Computed values

[N12-SX] InAl₃S₄ (P6₃mc, no. 186), +1% biaxial strain in the (0001) plane: calculated smallest direct gap = 3.248 eV
[B1WC] Sn₂ZnO₂Cl₂ (C2/m, no. 12): calculated smallest direct gap = 3.340 eV
[HSE06] Li₂ThBi₂ (P-3m1, no. 164): calculated smallest direct gap = 1.313 eV, isotropic shear modulus μ (Hill approximation) = 24.67 GPa, polycrystalline Young's modulus (Hill) = 61.36 GPa, elastic stiffness coefficient c11 = 80.76 GPa, elastic stiffness coefficient c12 = 20.56 GPa, elastic stiffness coefficient c13 = 22.91 GPa
[HSE06] Sn₃Mg₂Se₂Te₃ (Immm, no. 71), +1.5% biaxial strain in the (001) plane: calculated smallest direct gap = 0.817 eV, E_strain = 3.620 meV/atom, mean in-plane stress σ_∥ (positive = tensile) = 1.417 GPa
[DD-PBE0] Na2YSbO4 (P2/m): calculated smallest direct gap = 3.101 eV
[r²SCAN0] AgCu2AsSO3 (Cm): calculated smallest direct gap = 2.323 eV
[B3LYP] Sn₆SiO₈ (F-43m, no. 216): calculated smallest direct gap = 3.152 eV
[WC] Sr₃AsClBr₂ (P4/mmm, no. 123): calculated smallest direct gap = 1.479 eV
[MGGAC] PbTiAs₂O₈ (C2/m, no. 12): calculated smallest direct gap = 3.123 eV
[DD-r²SCANH] K2TiBr4I2 (C2/m), at 6 GPa: calculated smallest direct gap = 2.218 eV, 50th-percentile optical transition energy = 5.556 eV
[vdW-DF3-opt2] Ag₇Zr₆F₃₁ (R-3, no. 148), +1% uniaxial strain along [11-20]: calculated smallest direct gap = 2.730 eV
[rSCAN] trirutile-type Li₂TiF₆, +2.4% biaxial strain in the (100) plane (remark: doubtful: the cell may not be fully relaxed): calculated smallest direct gap = 5.258 eV